With optB88-vdW//r²SCAN+rVV10, we obtain for tetrakis(dimethylamido)hafnium adsorbed on a full inhibitor layer of pyridine (bound by pyridine → C5H4N* + ½ H2; 4.6 per nm²), less one molecule per cell, on clean molybdenum (110) surface (1.54 nm² supercell) (remark: not checked against measurements) a molecular adsorption energy (negative if bound) of -0.80 eV.